| crystal | space group | case | theory | remark | substitution energy [eV] |
|---|---|---|---|---|---|
| hexagonal Mn3Sn | P63/mmc | Au substituting for Sn, 1 in 6 | HSE06 | doubtful: it includes the strain energy of another functional's geometry | -0.88 |
| cubic TiSrO3 | Pm-3m, no. 221 | bismuth incorporated on the strontium sublattice, 1 of 8 replaced | WC | doubtful: it includes the strain energy of another functional's geometry | 5.64 |
| KP2BiS6 | P21 | Br substituting for S (site 2 of 6), 1 in 24 | PET-OMat-S+D3(BJ) (machine-learned potential) | doubtful: it relaxed to a cell whose proportions differ from the given one's by over 8% | 0.00 |
| Mo2NaRb3O8 | P-3m1, no. 164 | tantalum incorporated on the molybdenum sublattice, 1 of 6 replaced | WC | doubtful: it includes the strain energy of another functional's geometry | 0.55 |
| Co4FeHf | F-43m, no. 216 | gold incorporated on the cobalt sublattice, 1 of 16 replaced | MACE-MPA-0 (machine-learned potential) | - | 0.74 |
| HfAg2Cl6 | - | zinc incorporated on the silver sublattice in a sheet, 1 of 8 replaced | HSE06 | doubtful: it includes the strain energy of another functional's geometry | 0.74 |
| Pb4SnS2Se3 | R3m | Bi substituting for Se (site 3 of 3), 1 in 12 | PBEsol | - | 1.86 |
| ZnNiRhSc | F-43m, no. 216 | cobalt incorporated on the nickel sublattice, 1 of 8 replaced | r2SCAN | - | 0.44 |
| Rh2ZrSc | P4/mmm, no. 123 | tungsten incorporated on the scandium sublattice, 1 of 8 replaced | rev-vdW-DF2 | doubtful: it includes the strain energy of another functional's geometry | 2.68 |
| Ga3In2P2As3 | Cm, no. 8 | zinc incorporated on the indium sublattice (next to 3 As and 1 P), 1 of 6 replaced | PBEsol+D3(BJ) | doubtful: it includes the strain energy of another functional's geometry | 0.36 |
| Al2ZnY8 | P-1, no. 2 | lanthanum incorporated on the yttrium sublattice (next to 2 Al, 10 Y and 1 Zn), 1 of 24 replaced | HSE06 | doubtful: it includes the strain energy of another functional's geometry | 0.07 |
| NbHf2C3 | P-3m1, no. 164 | scandium incorporated on the niobium sublattice, 1 of 4 replaced | BEEF-vdW | - | -0.25 |